Computed values

Compound, Case, Theory, Remark, Stable charge state in the p-type limit (EF at the top of the 4H-SiC valence band) [e], Most stable charge state when EF lies at the CBM of 4H-SiC [e]
interstitial O at the interfaces of SiO2 with both polar surfaces of 4H-SiC, "C-face (000-1) 4H-SiC/a-SiO2 interface 2, 3.9 Å on the SiO2 side, bonded to 2 Si in the 0 state and to 2 Si in the -2 state", HISS, one site in one model; shallow levels aren't counted; includes a wider rearrangement of the stack; its rebonding leaves an atom further out short of a bond; the defect moves or rebonds away from this site; its depth differs with its charge, 0.00, -2
O-vacancy defect near the Al2O3–4H-SiC(0001) interface, "0.8 Å inside the amorphous Al2O3 layer from interface 1, which it forms with the Si face ((0001)) of 4H-SiC", HSE, one site in one model; shallow levels aren't counted; includes a wider rearrangement of the stack; a lower structure may be missing, 2, 0.00